Computed values

formula, space group, case, method, remark, result
ordered Ba0.5Sr0.5O, P4/mmm, -, DFT (r2SCAN), -, calculated smallest direct gap 2.638 eV
Ti2Zr2S7Se, P3m1, -, HSE03, -, onset of strong absorption (10 per μm) 1.770 eV; reflectance at 589 nm 39.97 %; refractive index at 589 nm 4.073; extinction coefficient at 589 nm 1.186; refractive index at 193 nm 1.943; extinction coefficient at 193 nm 1.821
TiTa2Si2C5, P3m1, "P3m1-ordered, unlike-pair fraction 30%", DFT (PBEsol), -, formation energy -0.01 eV per atom
C5H5NS3, P-1, -, DFT (LDA), doubtful: it includes the strain energy of another functional's geometry, formation energy 0.00 eV per atom
NiZr2Si2, Immm, -, DFT (LDA), -, density of states within about 0.2 eV of the Fermi level 0.717 states/eV per atom
Li4Nb4SO7, Cm, +2.25% biaxial strain in the (001) plane, DFT (r2SCAN), doubtful, mean electron effective mass 1.33 electron masses
TiLa2MgO6, R-3, -, hybrid DFT (HSE06), -, calculated band gap 4.95 eV
Cd2Nb2O7 (cadmium pyroniobate), C2/m, -, DFT (PBEsol), -, formation energy -2.17 eV per atom
Cu7Pd3, C2/m, +1.2% uniaxial deformation along [001], DFT (PBEsol), -, volume 12.4 Å³ per atom
Al3Y3AgCuHg, P-6, -, DFT (PBEsol), -, density of states within about 0.2 eV of the Fermi level 0.478 states/eV per atom
MoNb2C, Cmcm, -, DFT (LDA), -, density of states within about 0.2 eV of the Fermi level 0.699 states/eV per atom
W2NbS2Se4, P3m1, -, HSE06+D3(BJ), doubtful: it includes the strain energy of another functional's geometry, formation energy -0.81 eV per atom